Formula  Symmetry  Case  Functional  Result
orthorhombic Bi₂Se₃  Pnma  point defect Ge_Bi  the study of a defect (r2SCAN+rVV10, along one configuration coordinate)  full width at half maximum of the defect emission at room temperature 0.25 eV; defect Huang-Rhys factor S 10.9
monoclinic TiVO₄  Pc  -  r2SCAN+U+rVV10  site magnetic moment (max.) 0.75 μ_B; saturation magnetization 0.19 T; energy of the lowest non-ferromagnetic order relative to the ferromagnetic state 1.4 meV per magnetic atom
scheelite-type YCrO₄  -  -  r²SCAN  modulus of rigidity (G) 61 GPa; Young's modulus E 163 GPa
rhombohedral La₃Mn₂Sb₃O₁₄  R3̄m  -  r2SCAN+U  formation energy -2.6 eV per atom
tetragonal CoRu₆In  P4/mmm  -  r²SCAN  K_0 242 GPa
Y4CI5  C2/m  -  r2SCAN+rVV10  K_0 32 GPa
cubic KU₂O₆  Fm3̄m  -  r²SCAN  relative volume change on filling with lithium 1.7 %; average open-circuit voltage (OCV) for Li insertion 2.42 V; mean lithium binding energy at interstitial sites 2.42 eV; inserted Li per f.u. 1; decomposition energy after filling with lithium (negative if stable) 61 meV per atom
α-Ga₄GeO₈  -  point defect Ni_Ge  the study of a defect in HSE06 (with r2SCAN's lattice and size correction)  E_C − E_D (HSE06) 3.74 eV; HSE06 acceptor ionisation energy of the defect, measured from the top of the valence band 1.57 eV; ionisation energy of the defect's deepest level with respect to the nearer band edge (HSE06) 1.57 eV
NiCu8  I4/mmm  (110) surface, no spin  r²SCAN  work function φ 4.6 eV
La3InO6  Ia-3  -  HSE06  theoretical band-gap energy 3.1 eV
Tb2Ni2Al  Immm  -  r²SCAN  ρ 8.25 g/cc; signed distance to the hull of all other phases (positive above) -8 meV per atom; electronic DOS g(E_F) 0.57 per eV per atom
orthorhombic B  Pnnm  -  HSE06  magnetization M 0.0 μ_B/atom